r²SCAN+rVV10 gives a C atom (bonded to O and Mo; one of 6 alike) of intact adsorbed Mo(CO)6 on F-terminated amorphous HfO2 (6.7 F nm⁻²) (adsorbate coverage of 0.84 per nm²) (remark: one small patch, and a learned potential made the glass; the surface is metastable, as it has a lower form) a d_C-O of 1.14 Å, a d_C-Mo of 2.07 Å and a height above the topmost non-hydrogen atom of the adsorbate-free surface of 3.0 Å.